Calculated properties

| crystal | space group | system | functional | shortest interatomic distance to Ga in the bulk crystal [angstrom] | Löwdin charge of Ga in the bulk [e] |
|---|---|---|---|---|---|
| Mo | Im$\bar{3}$m | Ga substituting for Mo at a ⟨100⟩ edge dislocation, Burgers vector b = ⟨100⟩, ξ = ⟨011⟩, glide on (011), linear defect density of 1 per 8.9 Å | DFT (PBEsol) | 2.74 | -0.83 |